Computed values

We ran LAK on the (010) surface of InGaAlP3 (Cm) (4.0 Å film) and found that its theoretical band gap is 2.48 eV. Measurements on bulk Al2O3 (phase not stated) find a band gap of 9.0 eV (bulk). When rhombohedral Al2O3 (11-20) (R-3, #148) (4.8-Å-thick slab) is calculated with HSE06@PBE, the theoretical band gap is 5.27 eV. When monoclinic In2GaAl2P2As3 (Pm, #6) is calculated with PBEsol, the theoretical band gap is 0.73 eV. We ran PBEsol+D3(BJ) on trigonal In3AsSb2 (P-3m1, #164) and found that its theoretical band gap is 0.00 eV.